Compound	Symmetry	Functional	Result
BaLa3Te4	Cmmm	DFT (PBEsol)	mass per unit volume 6.43 g/cm^3; signed distance to the hull of all other phases (positive above) 30 meV/atom; DOS at the Fermi level 0.59 per eV per atom
(10-11)-oriented Al2Ir3Ti3 surface	R-3m	r2SCAN meta-GGA	surface formation energy 1.3 J m⁻²
Cu3O4P	P-3m1	r2SCAN meta-GGA	calculated band-gap energy 0.7 eV
CsSe3Te	P21/c	r2SCAN+rVV10	average volume per atom 34 Å^3/atom